Zn,Mo-codoped polar orthorhombic ZrO2 (Pca2₁) with 6.25% Zn and 6.25% Mo on the cation sites, fully relaxed Zr28Zn2Mo2O64 supercell, one special quasi-random structure; r2SCAN+rVV10; mean Born effective charge of Zn 2.61 e; mean Born effective charge of Zr 5.41 e; mean Born effective charge of Mo 6.41 e; mean Born effective charge of O -2.65 e